Computed values

Calculations on trigonal Sn3MoS8 (P3m1) with rev-vdW-DF2 yield an a of 3.582 angstrom, a c of 23.52 angstrom, a ρ_calc of 4.500 g/cm3 and a mean nearest-neighbor separation of 2.546 angstrom.
Calculations on rhombohedral GeAs2Te4 (R-3m) (R-3m site ordering, fraction of unlike pairs = 40%) with r2SCAN+rVV10 yield an a of 4.095 angstrom, a c of 40.10 angstrom, a ρ_calc of 6.269 g/cm3 and a mean nearest-neighbor separation of 2.878 angstrom. In the lab, GeAs2Te4 (trigonal, R-3m) shows a = 4.083, c = 40.38 Å and a density of 6.26 g/cm³ (X-ray density).